When a Si vacancy near the interface of SiO2 on the polar faces of 4H-SiC (model 3) (5.8 Å into the 4H-SiC from interface 1, the Si face, (0001), of 4H-SiC against SiO2, at a site bonded to 4 C) is calculated with TASK (remark: one site in one model; a metastable level in HSE06; the defect moves or rebonds away from this site; includes a wider rearrangement of the stack; the same calculation in HSE06 missed its lab check), the transition level above valence band of 4H-SiC (+1/-1) is 1.48 eV.